DFT results

orthorhombic Pd5PtAl6 (Immm) was studied in DFT-r2SCAN, where its lightness (L*) equals 73, its a* (CIELAB colour) equals 35, its color parameter b* equals 21 and its CIE 1976 a,b chroma equals 40.
Within DFT-r2SCAN, monoclinic Sc6AlAs2Se3 (C2/m) is found to have a lightness (L*) of 66, an a* (CIELAB colour) of 2, a color parameter b* of 5 and a CIE 1976 a,b chroma of 6.